Computed values

Task: estimate the r2SCAN+SOC result for Hf5CN4 (110) (C2/m) (12.1 Å thick layer).
Answer: calculated band gap 0.0 eV

Task: estimate the HISS result for ScTa4Fe5 (110) (P4/mmm) (4.3 Å thick layer).
Answer: calculated band gap 0.0 eV